Q: What does SOGGA11 give for Ga<sub>i</sub>[0] in orthorhombic GaAlSb<sub>2</sub> (gallium aluminum antimonide) in C222, #21 (24-atom cell, μ<sub>i</sub> = μ<sub>i</sub>(pure element))?
A: The formation enthalpy is 1.4 eV.

Task: estimate the DFT (r2SCAN) result for O<sub>i</sub>[0] in trigonal Sc<sub>2</sub>Se (scandium selenide) in P-3m1, #164 (27-atom cell, μ<sub>i</sub> = μ<sub>i</sub>(pure element)).
Answer: formation enthalpy -5.8 eV

Q: What does MS-B86bl give for Cl<sub>i</sub>[0] in monoclinic CsRbK<sub>2</sub>Cl<sub>4</sub> (cesium rubidium potassium chloride) in P2/m, #10 (32-atom cell, μ<sub>i</sub> = μ<sub>i</sub>(pure element)) (remark: doubtful: it includes the strain energy of another functional's geometry)?
A: The formation enthalpy is 1.5 eV.

Q: What does DFT (PBEsol) give for V<sub>Pb</sub>[0] in orthorhombic PbSn<sub>2</sub>Te<sub>3</sub> (lead tin telluride) in Immm, #71 (30-atom cell, μ<sub>i</sub> = μ<sub>i</sub>(pure element)) (remark: doubtful)?
A: The formation enthalpy is 0.7 eV.

Task: estimate the hybrid DFT (HSE06) result for V<sub>Pd</sub>[0] (next to 4 Au, 5 Pd and 3 Zr) in monoclinic ZrPd<sub>6</sub>Au<sub>2</sub> intermetallic in C2/m, #12 (36-atom cell, μ<sub>i</sub> = μ<sub>i</sub>(pure element)) (remark: doubtful: it includes the strain energy of another functional's geometry).
Answer: formation enthalpy 1.8 eV

Q: What does SG4 give for V<sub>Mo</sub>[0] (site 3 of 8) in monoclinic Mo<sub>8</sub>P<sub>5</sub> (molybdenum phosphide) in Pm, #6 (Mo-rich environment, 26 atoms per supercell) (remark: doubtful: it includes the strain energy of another functional's geometry)?
A: The formation enthalpy is 2.2 eV.

Q: What does hybrid DFT (HSE06) give for V<sub>Sr</sub>[0] in rhombohedral Sr<sub>2</sub>TlSbO<sub>6</sub> in R-3, #148 (30-atom cell, μ<sub>i</sub> = μ<sub>i</sub>(pure element)) (remark: doubtful: it includes the strain energy of another functional's geometry)?
A: The formation enthalpy is 10.7 eV.

Q: What does BEEF-vdW give for H<sub>i</sub>[0] in trigonal Pt<sub>4</sub>SSe<sub>7</sub> in P3m1, #156 (36-atom cell, μ<sub>i</sub> = μ<sub>i</sub>(pure element)) (remark: doubtful: it includes the strain energy of another functional's geometry)?
A: The formation enthalpy is 0.9 eV.

Q: What does hybrid DFT (HSE06) give for V<sub>Zn</sub>[0] (next to 4 Sc, 3 Zn and 4 Zr) in rhombohedral Sc<sub>2</sub>Zr<sub>3</sub>Zn<sub>2</sub> intermetallic in R3m, #160 (28-atom cell, μ<sub>i</sub> = μ<sub>i</sub>(pure element)) (remark: doubtful: it includes the strain energy of another functional's geometry)?
A: The formation enthalpy is 2.0 eV.

Q: What does PET-OMat-S (machine-learned potential) give for a neutral Ge vacancy in Ti2Pd9Ge in P4/mmm (48-atom cell, from the pure elements)?
A: The formation enthalpy is 1.7 eV.

Q: What does PET-MAD-S 1.6 (machine-learned potential) give for V<sub>N</sub>[0] (site 4 of 4) in rhombohedral Ti<sub>4</sub>NbCN<sub>4</sub> in R3m, #160 (40-atom cell, μ<sub>i</sub> = μ<sub>i</sub>(pure element))?
A: The formation enthalpy is 2.0 eV.

Task: estimate the rev-vdW-DF2 result for Y<sub>Pt</sub>[0] in tetragonal Y<sub>2</sub>Pt<sub>2</sub>Bi intermetallic in P4/mbm, #127 (30-atom cell, μ<sub>i</sub> = μ<sub>i</sub>(pure element)) (remark: doubtful: it includes the strain energy of another functional's geometry).
Answer: formation enthalpy 2.7 eV

Q: What does DFT (r2SCAN) give for Nb<sub>Ti</sub>[0] in cubic TiNbMo<sub>2</sub> intermetallic in F-43m, #216 (32-atom cell, μ<sub>i</sub> = μ<sub>i</sub>(pure element))?
A: The formation enthalpy is -0.1 eV.

Q: What does PET-OMat-S (machine-learned potential) give for V<sub>Zn</sub>[0] (site 3 of 6) in monoclinic Zn<sub>6</sub>SeTe<sub>5</sub> in Cm, #8 (36-atom cell, μ<sub>i</sub> = μ<sub>i</sub>(pure element))?
A: The formation enthalpy is 2.1 eV.

Q: What does DFT (PBEsol) give for Sc<sub>Mg</sub>[0] (site 1 of 3) in tetragonal CaMg<sub>5</sub>Sc<sub>4</sub> intermetallic in P4/mmm, #123 (40-atom cell, μ<sub>i</sub> = μ<sub>i</sub>(pure element))?
A: The formation enthalpy is 0.5 eV.

Q: What does hybrid DFT (HSE06) give for a neutral Ni vacancy (13-fold site) in Ni5As2 in C2/c (28-atom cell, Ni-rich) (remark: doubtful: it includes the strain energy of another functional's geometry)?
A: The formation enthalpy is 0.5 eV.

Task: estimate the DFT (PBEsol) result for V<sub>Cr</sub>[0] in cubic NaCaCrH<sub>6</sub> (sodium calcium chromium hydride) in F-43m, #216 (36-atom cell, μ<sub>i</sub> = μ<sub>i</sub>(pure element)).
Answer: formation enthalpy 1.7 eV

Q: What does DFT (PBEsol) give for O<sub>i</sub>[0] in monoclinic Zr<sub>8</sub>C<sub>3</sub>N<sub>2</sub> in C2/m, #12 (26-atom cell, μ<sub>i</sub> = μ<sub>i</sub>(pure element))?
A: The formation enthalpy is -5.9 eV.

Q: What does DFT (r2SCAN) give for a neutral Sb interstitial in Ra2MgSb2 in Ibam (30-atom cell, from the pure elements)?
A: The formation enthalpy is 2.0 eV.

Task: estimate the r²SCAN-L result for Hf<sub>i</sub>[0] in tetragonal Mg<sub>3</sub>HfZr<sub>12</sub> intermetallic in P4/mmm, #123 (32-atom cell, μ<sub>i</sub> = μ<sub>i</sub>(pure element)) (remark: doubtful: it includes the strain energy of another functional's geometry).
Answer: formation enthalpy 4.3 eV

Q: What does DFT (r2SCAN) give for Ca<sub>Ba</sub>[0] (site 2 of 2) in tetragonal Ba<sub>3</sub>CaF<sub>8</sub> (barium calcium fluoride) in I4/mmm, #139 (24-atom cell, μ<sub>i</sub> = μ<sub>i</sub>(pure element))?
A: The formation enthalpy is 0.3 eV.

Q: What does TPSS give for Te<sub>i</sub>[0] in monoclinic Cd<sub>3</sub>Hg<sub>2</sub>ZnTe<sub>6</sub> (cadmium mercury zinc telluride) in Pm, #6 (24-atom cell, μ<sub>i</sub> = μ<sub>i</sub>(pure element)) (remark: doubtful: it includes the strain energy of another functional's geometry)?
A: The formation enthalpy is 1.4 eV.

Q: What does r²SCAN+SOC give for V<sub>Ag</sub>[0] in tetragonal Ba<sub>2</sub>SrAg<sub>2</sub> intermetallic in P4/mbm, #127 (30-atom cell, μ<sub>i</sub> = μ<sub>i</sub>(pure element)) (remark: doubtful: it includes the strain energy of another functional's geometry)?
A: The formation enthalpy is 0.8 eV.

Task: estimate the BLYP result for V<sub>Zn</sub>[0] in rhombohedral Sc<sub>4</sub>Rh<sub>2</sub>CuZn intermetallic in R-3m, #166 (32-atom cell, μ<sub>i</sub> = μ<sub>i</sub>(pure element)) (remark: doubtful: it includes the strain energy of another functional's geometry).
Answer: formation enthalpy 0.5 eV